HSE06 on r2SCAN geometries gives an In atom (bonded to 5 O; 2.38 Å from the defect) at an O vacancy (charge +2; the missing O was bonded to 4 In; nearest metals In at 2.4 Å, In at 2.4 Å, In at 2.6 Å, In at 2.7 Å and In at 3.6 Å) in amorphous In-Zn oxide (In:Zn = 5:1) (remark: such values missed their lab check, which had only other elements; a learned potential made the glass; the sign means little, as η is near 1) a ¹¹⁵In NQCC (C_Q) of -257 MHz.

HSE06 on r2SCAN geometries gives an In atom (bonded to 5 O; 3.66 Å from the defect) at an O vacancy holding one H (charge -1; as H on metal; the missing O was bonded to 2 Ga; nearest metals Ga at 1.4 Å, Ga at 1.7 Å, Ga at 2.6 Å, In at 2.9 Å and In at 3.5 Å) in amorphous In-Ga oxide (In:Ga = 1:2) (remark: such values missed their lab check, which had only other elements; a learned potential made the glass; metals trap two of the electrons, and in HSE06 such forms are almost never as stable as charge +1) a ¹¹⁵In NQCC (C_Q) of -209 MHz.

DFT (r2SCAN) gives an In atom (bonded to 6 O; 3.40 Å from the defect) at an O vacancy holding one H (charge +1; as H on metal; the missing O was bonded to 4 In; nearest metals In at 2.0 Å, In at 2.2 Å, In at 2.4 Å, In at 2.6 Å and In at 3.3 Å) in amorphous In-Ga oxide (In:Ga = 3:1) (remark: such values missed their lab check, which had only other elements; a learned potential made the glass; the sign means little, as η is near 1) a ¹¹⁵In NQCC (C_Q) of -147 MHz and a η (EFG) of 0.93.

DFT (r2SCAN) predicts that an In atom (bonded to 5 O; to 6 O without the defect; 2.43 Å from the defect) at an O vacancy holding two H (charge 0; as two H on metals; the missing O was bonded to 4 In; nearest metals In at 1.9 Å, In at 2.1 Å, In at 2.4 Å, In at 2.6 Å and In at 3.4 Å) in amorphous InZnO_x (In/Zn = 2/1) (remark: such values missed their lab check, which had only other elements; a learned potential made the glass) has a ¹¹⁵In NQCC (C_Q) of 262 MHz and a η (EFG) of 0.26.